DFT results

Formula & Space group & Case & Functional & Remark & Result \\
\hline
orthorhombic ZnSnAsP & I212121 & +3.6% uniaxial strain along [100] & GW (G₀W₀@r2SCAN) & - & calculated Eg (direct) 0.978 eV \\
Nb2CoNiSi2 & R-3m & - & r2SCAN meta-GGA & - & atomic volume 15.3 Å3/atom \\
trigonal Ni2Cu & P-3m1 & -0.75% biaxial strain in the (0001) plane & revTPSS & doubtful: the cell isn't fully relaxed & atomic volume 10.5 Å3/atom \\
NbBi6O12 & R-3 & - & HSE06 hybrid DFT & doubtful: it includes the strain energy of another functional's geometry & E_form -1.40 eV per atom \\
monoclinic Ti2ZrMoS8 & P2/m & - & rVV10 & - & magnetization M 0.07 μB/atom \\
rhombohedral Ni3CuAl3 & R3m & - & WC & - & electronic density of states near the Fermi level (within about 0.2 eV) 0.940 states/eV per atom \\
tetragonal ordered MgSe0.8Te0.2 & I4/m & - & GGA-PBEsol & - & direction-averaged hole mass mh (harmonic mean) 0.342 m0 \\
monoclinic ordered HfSe1.25S0.75 & Pm & - & DD-RSH-CAM+SOC & - & calculated VBM–CBM gap 1.15 eV \\